DFT results

With r2SCAN+rVV10, we obtain for a surface Rh atom (bonded to 9 Rh, and to Cl of the adsorbate; level with the adsorbate-free surface's top heavy atom; one of 6 alike) beside reacted InCl3 (split into ClIn (on Rh) and 2 × Cl (on Rh)) on Rh(111) (clean surface) (surface coverage 1.01 nm⁻²) (remark: other products may be lower) a min. Rh-Rh bond distance of 2.62 Å, a longest Rh–Rh bond length of 2.75 Å and a bond length between surface Rh and adsorbate Cl of 2.42 Å.